DFT results

harmonic transition-state theory on r²SCAN+rVV10//rev-vdW-DF2 predicts that the elementary step SiH2Cl2* → SiHCl2* + H* on the Si-precovered (15.8 per nm²) Si-terminated PtSi(011) surface, axes b < a < c (surface cell area 1.58 nm²) (remark: the same calculation in rev-vdW-DF2 missed its lab check on clean surfaces' barriers; the search may have missed a lower arrangement of the layer) has a log10 of the forward rate constant in s⁻¹ (200 °C) of 4.9, a log10 of the forward rate constant in s⁻¹ (300 °C) of 6.0, a log10 of the forward rate constant in s⁻¹ (400 °C) of 6.8 and a log10 of the reaction probability per collision from the gas (300 °C) of -6.2.

HSE06 on r²SCAN geometries gives an O atom (bonded to 2 In and 2 Ga at 1.85 to 2.63 Å) in indium gallium oxide (amorphous, 1 In per 2 Ga) (quenched structure 6, no defects) (remark: such values missed their lab check; a learned potential made the glass) a quadrupole coupling C_Q of ¹⁷O of 4.03 MHz.

r²SCAN molecular dynamics predicts that one impact of a neutral 15 eV Ar atom on (100)-oriented Si slab with a 2×1 reconstruction and every dimer atom singly terminated by F (impinging along the normal, 0.1 Å off the middle of the widest gap between top atoms, lateral distances 1.89 Å to Si sitting 1.2 Å below the top and 0.15 Å to Si sitting 2.5 Å below the top, 0 K slab, depths referenced to the host's top atom (positive below, negative above)) (remark: one trajectory, not a mean) has a gain in potential energy (at 518.6 fs) of 8.28 eV.

DFT-r2SCAN predicts that Cu on Zn's site next to Si on Zn's site in wurtzite ZnO in P63mc (charge +2, C1 symmetry, atom: the defect's Si, with 4 O as neighbours) has an on-site force constant (stiffest axis, with all other atoms held) of 42.9 eV/Å², an on-site force constant (middle axis, with all other atoms held) of 37.8 eV/Å² and an on-site force constant (softest axis, with all other atoms held) of 37.1 eV/Å².

DFT-HSE06 gives the Fe_Ga defect in beta-Ga2O3 in #12 (charge -1, spin 2, on the Ga site with 6 O at a mean 2.00 Å, about Cs symmetry) a net spin on all the Fe atoms of 3.70 electrons, a net spin on all the Ga atoms of 0.02 electrons and a net spin on all the O atoms of 0.28 electrons.

DFT-r2SCAN predicts that the Be_B defect in h-BN (at the measured lattice, charge -1, atom: B with 3 N at 1.40 to 1.47 Å, 2.5 Å from the defect) has a Bader charge of B (ground state) of 2.22 e and a change in the Bader charge of B (from the perfect crystal) of 0.00 e.

DFT-r2SCAN gives a Zn atom (bonded to 4 O; 2.98 Å from the defect) at an O vacancy (charge +2; the missing O was bonded to 2 In and 2 Zn; nearest metals In at 2.1 Å, Zn at 2.4 Å, In at 2.5 Å, Zn at 2.7 Å and Zn at 2.9 Å) in amorphous oxide with a metal composition of In:Ga:Zn = 5:1:3 (remark: not checked against measurements; a learned potential made the glass; includes a lasting rearrangement of the glass; without the cell's charged background, about 0.2 eV higher per unit of positive charge; with the core hole its sign may differ) an initial-state Zn 1s binding-energy shift (relative to its element's mean in the defect-free film) of -0.08 eV and an initial-state Zn 1s binding-energy shift (relative to the same atom without the defect) of 0.04 eV.

LAK ΔSCF on r²SCAN geometries predicts that an O atom (of a hydroxyl; neighbours Ga at 1.86 Å (which has 5 O), Ga at 1.96 Å (6 O); H at 1.014 Å; 1.01 Å from the defect) at an O vacancy holding two H (charge +2; as one H on metal and a hydroxyl; the missing O was bonded to 1 In and 2 Ga; nearest metals Ga at 1.8 Å, Ga at 2.0 Å, In at 2.6 Å, In at 3.3 Å and In at 3.3 Å) in indium gallium oxide (amorphous, 2 In per 1 Ga) (remark: a learned potential made the glass; includes a lasting rearrangement of the glass; without the cell's charged background, about 0.2 eV higher per unit of positive charge) has a core-level O 1s binding-energy shift (relative to its element's mean in the defect-free film) of 1.40 eV.

HSE06 on r²SCAN geometries predicts that an O atom (bonded to 1 In, 1 Ga and 1 Zn; 1.69 Å from the defect) at interstitial H (charge +1; as a hydroxyl; nearest metals Ga at 2.2 Å, Zn at 2.4 Å, Ga at 2.7 Å, In at 2.8 Å and In at 2.9 Å) in amorphous In-Ga-Zn oxide (In:Ga:Zn = 1:4:1) (remark: such values missed their lab check; a learned potential made the glass) has a quadrupole coupling C_Q of ¹⁷O of -4.17 MHz.

DFT-r2SCAN gives an O atom (bonded to 1 In and 4 Zn at 1.96 to 2.52 Å) in amorphous In-Zn oxide (In:Zn = 1:3) (defect-free, quenched sample 5) (remark: such values missed their lab check; a learned potential made the glass) a quadrupole coupling C_Q of ¹⁷O of -0.87 MHz and a field-gradient asymmetry η of 0.84.

PBEsol on HSE06 geometries gives the (Mn_Ga + Cd_Ga) complex in GaN (charge +1, spin 1, about Cs symmetry, nucleus: Cd with 4 N at 2.15 to 2.28 Å, part of the defect, 3.24 Å from the atom with the most spin) a net spin on the atom (in its Voronoi cell) of 0.008 electrons.

r²SCAN on HSE06 geometries predicts that the (Sc_Mg + Li_Mg) complex in MgO (charge +1, spin 1/2, about Cs symmetry, nucleus: O with 6 Mg at 2.08 to 2.14 Å, 2.93 Å from the atom with the most spin, mean of 2 alike) (remark: HSE06, which gave the structure, may spread the hole too far; in a test radical the isotropic part was over 25% off the all-electron value) has an isotropic ¹⁷O hyperfine coupling a of -4.81 MHz and an axial ¹⁷O hyperfine coupling b (A∥ = a + 2b) of -7.71 MHz.

ωB97M-V/SMD//B3LYP-D4 predicts that the first transition state encountered when HF and H3O⁺ jointly cleave the Ge-Si bond of Ge(OH)3-SiH3 (a cluster representing SiGe) in aqueous solution (3 further explicit waters, etchant at 1 mol/L, its parts already together, associative path; at this point: Ge-F forms and 2 H transfers) has a Ge-Si Wiberg bond order (bond to the leaving group) of 0.91, an intrinsic atomic orbital charge on the central Ge of 1.32 e, an intrinsic atomic orbital charge on the leaving Si of 0.47 e and a Ge-F Wiberg bond order (forming bond) of 0.20.

DFT-HSE06 gives Sn on In's site next to interstitial O in bixbyite In2O3 in Ia-3 (in its lowest form at each charge) (remark: the pair may not be bound; the supercell may bias an open shell's anisotropy; not checked against measurements) a lowest principal value of the elastic dipole (positive if it expands the crystal) (charge +2, Fermi level at the valence band top) of 5.9 eV, a middle principal value of the elastic dipole (positive if it expands the crystal) (charge +2, Fermi level at the valence band top) of 9.3 eV and a highest principal value of the elastic dipole (positive if it expands the crystal) (charge +2, Fermi level at the valence band top) of 15.8 eV.

r²SCAN ΔSCF on HSE06 geometries predicts that a Hf atom (bonded to 5 O at 2.02 to 2.11 Å; 3.3 Å from the defect's centre; 3.5 Å into the amorphous HfO2 from the SiO2/HfO2 interface nearest the channel's lower face) at interstitial H (charge +1; 5.2 Å into the amorphous HfO2 from the SiO2/HfO2 interface nearest the channel's lower face) in a stack of Si(110)/SiO2/HfO2 stack (remark: atoms' shifts narrowly missed their lab check; one small model of the interface; includes a wider rearrangement of the stack; without the defect, a final state kept from drawing electrons into an empty level; a final state kept from drawing electrons into an empty level; the frozen core made Hf's shifts 21% too large in test molecules) has a core-level Hf 4f binding-energy shift (relative to the same atom without the defect) of 0.70 eV.

r²SCAN+rVV10 gives the band of the umbrella of CH3 bonded to N (6 modes per cell) at the reacting site after the step O-H* + Mo(NMe2)4 → O-Mo(NMe2)3* + HNMe2 on Q³ α-cristobalite SiO2(101) surface (4.9 SiOH nm⁻²) (cell area 1.6 nm²) (remark: such values missed their lab check in r2SCAN+rVV10; the product may have lower forms) a harmonic wavenumber of the band's lowest mode of 1405 cm-1 and a harmonic wavenumber of the band's highest mode of 1449 cm-1.